formula & symmetry & system & theory & result \\
\hline
TlGaSb2 & P4/mmm & on the lattice of TlGaBi2 & DFT-PBEsol & average nearest-neighbour interatomic distance 3.333 Å; Sb-site bond length averaged over the 12 nearest neighbours 3.402 Å \\
Fe9LuGe2 & I41/amd & - & DFT-PBE & lattice parameter a 10.06 Å; length of lattice vector c 6.286 Å \\